DFT results

Crystal; Symmetry; System; Theory; Result
AlIn2Sb3; I-4m2; -; r2SCAN+rVV10; bulk modulus 50 GPa
IrVTa2; Fm-3m; (1 1 1) surface plane; DFT (r2SCAN); surface energy 3.08 J/m2